formula  system  theory  remark  vertical (-1 → 0) level relative to the valence band maximum of 4H-SiC [eV]  E_rel (q: -1 → 0, after the vertical transition) [eV]  ΔQ (0/-1) [amu^½ Å]
interstitial carbon close to the interface of nitridated SiO2 on the polar faces of 4H-SiC  1.2 Å into the amorphous SiO2 from interface 1, the Si face, (0001), of 4H-SiC against nitrided SiO2, bonded to 1 C + 1 H at charge +2, bonded to 1 C + 1 H + 2 Si at charge -2  HSE06 hybrid DFT  one site in one model; one charge is only metastable; the defect moves or rebonds away from this site; this method missed its lab check; includes rebonding  1.47  1.69  11.3